Computed values

[r2SCAN meta-GGA] BaRh2In2 in I4/mmm: plasma frequency = 2.08 eV, rms Fermi velocity = 4.05 ×10⁵ m/s, resistivity times mean free path = 50.6 ×10⁻¹⁶ Ω m², lowest plasma frequency = 2.06 eV, highest plasma frequency = 2.10 eV, resistivity times mean free path along best axis = 47.1 ×10⁻¹⁶ Ω m²
[r2SCAN meta-GGA] Y4W2Ge3C3 in C2/c: plasma frequency = 2.14 eV, rms Fermi velocity = 2.83 ×10⁵ m/s, resistivity times mean free path = 34.3 ×10⁻¹⁶ Ω m², lowest plasma frequency = 1.91 eV, highest plasma frequency = 2.27 eV, resistivity times mean free path along best axis = 31.4 ×10⁻¹⁶ Ω m²